Computed values

Formula  Symmetry  Case  Functional  Remark  Result
BiSbSeTe2  No. 10  -1.5% uniaxial strain parallel to [010]  rVV10  -  lowest zone-center optical phonon frequency (negative if imaginary) 39.10 cm-1
ordered Cs0.5Rb0.5NaSe  No. 99  -  LDA  -  ε∞ (isotropic average) 4.212; zero-frequency electronic refractive index (directional average) 2.052; extraordinary minus ordinary refractive index -0.015; lowest zone-center optical phonon frequency (negative if imaginary) 55.22 cm-1
ordered Cd0.5Mg0.5S0.5Se0.5  No. 8  -  GGA-PBEsol  -  average volume per atom 25.3 Å^3/atom
Na2HgSiS3Te  Cm  -  GGA-PBEsol  -  E_form -0.68 eV per atom
ordered In0.125Al0.875As0.625P0.375  No. 160  -  r²SCAN  without LO-TO splitting  highest-frequency Γ mode without LO–TO splitting 457 cm-1
InGaAl4P2Sb4  No. 8  -  GGA-PBEsol  doubtful  ε∞ (isotropic average) 12.39; zero-frequency electronic refractive index (directional average) 3.521
LiInSSe  I212121  -  r²SCAN  -  CBM effective mass 0.28 mₑ
FePb2  Fmmm  -  HISS  -  average volume per atom 23.8 Å^3/atom